First-principles data

According to r²SCAN+rVV10 with HSE06 band edges, a tellurium-on-cadmium antisite (TeCd) in hexagonal CdTe has a ZPL energy for electron capture by the +1 charge state of 1.20 eV, a Franck–Condon shift for electron capture at charge +1 of 0.44 eV, an average vibrational quantum for electron capture by a centre of charge +1 of 14 meV, a Huang–Rhys factor (lower bound) for electron capture in the +1 charge state of 32.3, a classical energy barrier to non-radiative electron capture by the defect in charge state +1 of 0.33 eV and a vertical emission energy for radiative electron capture by the +1 state of 0.76 eV.

According to r²SCAN with HSE06 band edges, a vacancy on the oxygen sublattice (VO) in orthorhombic Ba1 Ga1 Nd1 O4 [P212121] (4a (0.24, 0.45, 0.3)) (remark: further charges may be stable) has a no-phonon line energy for hole trapping by the defect in charge state 0 of 2.90 eV, a relaxation energy for hole capture in charge state 0 of 1.14 eV, a mean energy of the phonons coupled to hole capture by a centre of charge 0 of 48 meV, a Huang–Rhys factor S (lower bound, hole capture, q = 0) of 23.6, a classical barrier ΔEb for non-radiative hole capture in the 0 charge state of 0.68 eV and a luminescence peak if a centre of charge 0 captures a hole radiatively of 1.76 eV.

At the r²SCAN+rVV10 with HSE06 band edges level, Sn on Bi's site in Bi4Se3S3 [Pmc21] (site 2a at 0 0.09 0) (remark: further charges may be stable) shows a ZPL energy for electron capture by the 0 charge state of 1.01 eV, a Franck–Condon shift for electron capture at charge 0 of 0.29 eV, an average vibrational quantum for electron capture by a centre of charge 0 of 24 meV, a Huang–Rhys factor (lower bound) for electron capture in the 0 charge state of 11.9, a classical energy barrier to non-radiative electron capture by the defect in charge state 0 of 0.45 eV and a vertical emission energy for radiative electron capture by the 0 state of 0.72 eV.

According to r²SCAN with HSE06 band edges, N on S's site in CdZn3S4 [P-43m] (remark: further charges may be stable) has a ZPL energy for electron capture by the 0 charge state of 2.35 eV, a Franck–Condon shift for electron capture at charge 0 of 0.45 eV, an average vibrational quantum for electron capture by a centre of charge 0 of 34 meV, a Huang–Rhys factor (lower bound) for electron capture in the 0 charge state of 13.2, a classical energy barrier to non-radiative electron capture by the defect in charge state 0 of 2.01 eV and a vertical emission energy for radiative electron capture by the 0 state of 1.90 eV.

According to r²SCAN+rVV10 with HSE06 band edges, a fluorine atom occupying a sulfur lattice site (FS) in beta-GeS2 [P21/c] (reduced coordinates (0.22, 0.04, 0.38), position 4e) (remark: further charges may be stable) has a no-phonon line energy for hole trapping by the defect in charge state -1 of 1.91 eV, a relaxation energy for hole capture in charge state -1 of 0.69 eV, a mean energy of the phonons coupled to hole capture by a centre of charge -1 of 29 meV, a Huang–Rhys factor S (lower bound, hole capture, q = -1) of 23.4, a classical barrier ΔEb for non-radiative hole capture in the -1 charge state of 0.54 eV and a luminescence peak if a centre of charge -1 captures a hole radiatively of 1.22 eV.

According to r²SCAN with HSE06 band edges, an indium-on-vanadium antisite (In_V) in InVO4-V (remark: further charges may be stable) has a ZPL energy for electron capture by the -1 charge state of 2.07 eV, a Franck–Condon shift for electron capture at charge -1 of 0.67 eV, an average vibrational quantum for electron capture by a centre of charge -1 of 51 meV, a Huang–Rhys factor (lower bound) for electron capture in the -1 charge state of 13.2, a classical energy barrier to non-radiative electron capture by the defect in charge state -1 of 0.72 eV and a vertical emission energy for radiative electron capture by the -1 state of 1.40 eV.

At the r²SCAN with HSE06 band edges level, a vacancy on the oxygen sublattice (VO) in rhombohedral Mg1 O6 Pt1 Sr3 [R-3c] (remark: further charges may be stable) shows a ZPL energy for electron capture by the +1 charge state of 3.06 eV, a Franck–Condon shift for electron capture at charge +1 of 0.94 eV, an average vibrational quantum for electron capture by a centre of charge +1 of 50 meV, a Huang–Rhys factor (lower bound) for electron capture in the +1 charge state of 19.0, a classical energy barrier to non-radiative electron capture by the defect in charge state +1 of 1.20 eV and a vertical emission energy for radiative electron capture by the +1 state of 2.12 eV.

At the r²SCAN+rVV10 with HSE06 band edges level, a bromine-on-nitrogen antisite (BrN) in tetragonal Br1 N1 Th1 [P4/nmm] (remark: further charges may be stable) shows a no-phonon line energy for hole trapping by the defect in charge state +1 of 3.30 eV.

According to r²SCAN with HSE06 band edges, a copper interstitial (Cu_i) in cristobalite-like BPO4 (remark: further charges may be stable) has a no-phonon line energy for hole trapping by the defect in charge state -1 of 6.74 eV, a relaxation energy for hole capture in charge state -1 of 1.47 eV, a mean energy of the phonons coupled to hole capture by a centre of charge -1 of 83 meV, a Huang–Rhys factor S (lower bound, hole capture, q = -1) of 17.6, a classical barrier ΔEb for non-radiative hole capture in the -1 charge state of 4.73 eV and a luminescence peak if a centre of charge -1 captures a hole radiatively of 5.27 eV.

According to r²SCAN+rVV10 with HSE06 band edges, a vacancy on the antimony sublattice (VSb) in wurtzite AlSb (remark: further charges may be stable) has a no-phonon line energy for hole trapping by the defect in charge state -3 of 0.95 eV, a relaxation energy for hole capture in charge state -3 of 0.07 eV, a luminescence peak if a centre of charge -3 captures a hole radiatively of 0.88 eV and a PL band width W(300 K) for hole capture by the -3 state of 0.14 eV.

According to r²SCAN with HSE06 band edges, a phosphorus interstitial (P_i) in CuAu-ordered InGaP2 [P-4m2] has a ZPL energy for electron capture by the +1 charge state of 0.88 eV and a Franck–Condon shift for electron capture at charge +1 of 0.95 eV.

According to r²SCAN+rVV10 with HSE06 band edges, a chromium atom occupying a zinc lattice site (CrZn) in orthorhombic P2 Sr2 Zn1 [Cmc21] has a ZPL energy for electron capture by the 0 charge state of 0.79 eV, a Franck–Condon shift for electron capture at charge 0 of 0.30 eV, an average vibrational quantum for electron capture by a centre of charge 0 of 24 meV, a Huang–Rhys factor (lower bound) for electron capture in the 0 charge state of 12.2, a classical energy barrier to non-radiative electron capture by the defect in charge state 0 of 0.21 eV and a vertical emission energy for radiative electron capture by the 0 state of 0.49 eV.

At the r²SCAN+rVV10 with HSE06 band edges level, As vacancy in BaCaMgAsP [Cmc21] (remark: further charges may be stable) shows a ZPL energy for electron capture by the +2 charge state of 0.83 eV, a Franck–Condon shift for electron capture at charge +2 of 0.28 eV, an average vibrational quantum for electron capture by a centre of charge +2 of 25 meV, a Huang–Rhys factor (lower bound) for electron capture in the +2 charge state of 11.1, a classical energy barrier to non-radiative electron capture by the defect in charge state +2 of 0.27 eV and a vertical emission energy for radiative electron capture by the +2 state of 0.55 eV.

At the r²SCAN with HSE06 band edges level, a lithium atom occupying a calcium lattice site (LiCa) in monoclinic Ca2 I1 Na1 O6 [P21/c] (remark: further charges may be stable) shows a ZPL energy for electron capture by the 0 charge state of 3.29 eV, a Franck–Condon shift for electron capture at charge 0 of 1.38 eV, an average vibrational quantum for electron capture by a centre of charge 0 of 56 meV, a Huang–Rhys factor (lower bound) for electron capture in the 0 charge state of 24.8, a classical energy barrier to non-radiative electron capture by the defect in charge state 0 of 0.66 eV and a vertical emission energy for radiative electron capture by the 0 state of 1.90 eV.

At the r²SCAN with HSE06 band edges level, a vacancy on the tin sublattice (VSn) in trigonal Bi1 O6 Sb1 Sn1 [P-31c] (remark: further charges may be stable) shows a ZPL energy for electron capture by the -3 charge state of 2.46 eV, a Franck–Condon shift for electron capture at charge -3 of 1.28 eV, an average vibrational quantum for electron capture by a centre of charge -3 of 43 meV, a Huang–Rhys factor (lower bound) for electron capture in the -3 charge state of 29.9, a classical energy barrier to non-radiative electron capture by the defect in charge state -3 of 0.27 eV and a vertical emission energy for radiative electron capture by the -3 state of 1.17 eV.

According to r²SCAN+rVV10 with HSE06 band edges, a vacancy on the selenium sublattice (VSe) in monoclinic Bi1 Se3 Y1 [P21/m] (reduced coordinates (0.75, 0.25, -0.02), position 2e) (remark: further charges may be stable) has a ZPL energy for electron capture by the +2 charge state of 1.11 eV, a Franck–Condon shift for electron capture at charge +2 of 0.43 eV, an average vibrational quantum for electron capture by a centre of charge +2 of 16 meV, a Huang–Rhys factor (lower bound) for electron capture in the +2 charge state of 27.2, a classical energy barrier to non-radiative electron capture by the defect in charge state +2 of 0.27 eV and a vertical emission energy for radiative electron capture by the +2 state of 0.68 eV.